{"compound": "CO on AlN(0001) covered by F at three-quarters of a monolayer, counted per top Al atom", "system": "1.00 intact molecules per nm²", "method": "r²SCAN+rVV10", "remark": "the slab has an unscreened polarization field; a bond of the surface opens", "sum of the net atomic Bader charges over the adsorbate [e]": -0.01, "VL shift upon adsorption [eV]": 0.29}
{"compound": "CH2CH2OH* on (CH3)3CN-precovered Mo(110), 2.9 (CH3)3CN nm⁻²", "system": "A = 1.75 nm²", "method": "rev-vdW-DF2", "Bader net charge Q_ads [e]": -0.54, "work-function difference between the surface with and without the adsorbate [eV]": -0.29, "upper end of the adsorbate's harmonic vibrational spectrum [cm⁻¹]": 3444}